First-principles data

1. elementary step cyclo[C(CH2CH3)CH2CH2CH2CH2CH]* → cyclo[C(CH2CH3)CH2CH2CH2CHCH]* + H* on the Mo(110) surface: rev-vdW-DF2 (remark: not checked against measurements) Δ_rE for separately adsorbed species -0.54 eV
2. non-crystalline SiO2 with 4.1 surface OH groups per square nanometer, HfCl4 adsorbed on a full inhibitor layer of (3-aminopropyl)triethoxysilane (bound by APTES + H* → SiC7H18NO2* + C2H6O; 1.4 per nm²), 1.45 nm² cell: transition-state theory on ωB97M-V//r2SCAN+rVV10 (remark: not checked against measurements; one patch of a glass that a learned potential made; the slab has a lower form; with estimated vibrations) E_a(molecular desorption, 250 °C) in the Arrhenius rate law 1.02 eV, 150 °C rate constant for desorption as the intact molecule, as log10(k/s⁻¹) 5.8, 250 °C rate constant for desorption as the intact molecule, as log10(k/s⁻¹) 8.2, 350 °C rate constant for desorption as the intact molecule, as log10(k/s⁻¹) 9.7
3. zinc blende GaN with Mg on 25% of the cation sites and Ta on 12.5% of the cation sites, stress-free, one quasi-random Ga30Mg12Ta6N48 cell: HSE06 on r2SCAN+rVV10 geometries (remark: not checked against measurements) VBO vs. wurtzite phase, anion-site alignment 0.02 eV, CBM relative to wurtzite CBM (aligned at the anions) -0.35 eV
4. a rearranged form of amorphous Al2O3 with OH, after adsorbing 5.4 HCl per nm², 1.11 nm² cell: rev-vdW-DF2//r2SCAN+rVV10 (remark: a rebuilt layer, which a real surface needn't reach; one patch of a glass that a learned potential made) shift of the vacuum level from the unmodified surface, relative to the potential deep in the slab 1.63 eV